First-principles data

r2SCAN+rVV10 run on rubidium manganese thorium sulfide RbMnThS3 [Cmcm, no. 63] finished: mean Bader effective charge QB of Rb = 0.83 e, mean Bader effective charge QB of Mn = 0.92 e, mean Bader effective charge QB of Th = 2.19 e, mean Bader effective charge QB of S = -1.31 e
r2SCAN+rVV10 run on rubidium thallium niobium bromide RbTl2NbBr8 [P2/m, no. 10] finished: mean Bader effective charge QB of Rb = 0.87 e, mean Bader effective charge QB of Tl = 0.69 e, mean Bader effective charge QB of Nb = 2.13 e, mean Bader effective charge QB of Br = -0.55 e
r²SCAN run on intermetallic CeAuSn [P63mc, no. 186] finished: mean Bader effective charge QB of Ce = 1.51 e, mean Bader effective charge QB of Au = -1.22 e, mean Bader effective charge QB of Sn = -0.29 e
r²SCAN run on VGaAl2 [I-4m2] finished: mean Bader effective charge QB of V = 0.24 e, mean Bader effective charge QB of Ga = -1.35 e, mean Bader effective charge QB of Al = 0.55 e
r²SCAN run on intermetallic TiTa3Fe4 [P4/mmm, no. 123] finished: mean Bader effective charge QB of Ti = 1.27 e, mean Bader effective charge QB of Ta = 0.83 e, mean Bader effective charge QB of Fe = -0.94 e
r²SCAN run on calcium chromium nitride Ca2CrN2 [C2/m, no. 12] finished: mean Bader effective charge QB of Ca = 1.39 e, mean Bader effective charge QB of Cr = 0.68 e, mean Bader effective charge QB of N = -1.73 e
r²SCAN run on Ca4BiO(PO4)3 [P21/m] finished: mean Bader effective charge QB of Ca = 1.66 e, mean Bader effective charge QB of Bi = 2.02 e, mean Bader effective charge QB of P = 3.86 e, mean Bader effective charge QB of O = -1.56 e
r²SCAN run on ordered Hf0.5Zr4.5Sn [P4/mmm, no. 123] finished: mean Bader effective charge QB of Hf = -0.25 e, mean Bader effective charge QB of Zr = 0.40 e, mean Bader effective charge QB of Sn = -1.68 e
r2SCAN+rVV10 run on RbEuCl3 [Pnma] finished: mean Bader effective charge QB of Rb = 0.87 e, mean Bader effective charge QB of Eu = 1.58 e, mean Bader effective charge QB of Cl = -0.82 e
r²SCAN run on intermetallic CaIn3 [P63/mmc, no. 194] finished: mean Bader effective charge QB of Ca = 1.32 e, mean Bader effective charge QB of In = -0.44 e
r²SCAN run on intermetallic Ca2Ir3Sn [R-3m, no. 166] finished: mean Bader effective charge QB of Ca = 1.37 e, mean Bader effective charge QB of Ir = -1.04 e, mean Bader effective charge QB of Sn = 0.39 e
r²SCAN run on Sc2SiAs [Cmcm, no. 63] finished: mean Bader effective charge QB of Sc = 1.57 e, mean Bader effective charge QB of Si = -1.38 e, mean Bader effective charge QB of As = -1.77 e
r²SCAN run on NdCuO2 [R-3m] finished: mean Bader effective charge QB of Nd = 2.20 e, mean Bader effective charge QB of Cu = 0.52 e, mean Bader effective charge QB of O = -1.36 e
r2SCAN+U run on MnGa2AsO8 [Cmmm, no. 65] finished: mean Bader effective charge QB of Mn = 2.07 e, mean Bader effective charge QB of Ga = 2.07 e, mean Bader effective charge QB of As = 2.92 e, mean Bader effective charge QB of O = -1.14 e
r²SCAN run on KSr2IO6 [P21/c, no. 14] finished: mean Bader effective charge QB of K = 0.84 e, mean Bader effective charge QB of Sr = 1.65 e, mean Bader effective charge QB of I = 3.63 e, mean Bader effective charge QB of O = -1.30 e
r2SCAN+rVV10 run on rubidium thallium calcium bromide RbTlCaBr6 [P-31c, no. 163] finished: mean Bader effective charge QB of Rb = 0.86 e, mean Bader effective charge QB of Tl = 1.18 e, mean Bader effective charge QB of Ca = 1.56 e, mean Bader effective charge QB of Br = -0.60 e